Calculated properties

crystal & symmetry & functional & result \\
\hline
EuRuO₄ & Pbcn, No. 60 & HSE06 & calculated Eg (direct) 2.52 eV \\
LiZrSbS4 & Imma & HSE06 & calculated Eg (direct) 1.05 eV; calculated band gap in the presence of spin-orbit coupling 0.97 eV; calculated minimum direct band gap with spin-orbit coupling 1.05 eV \\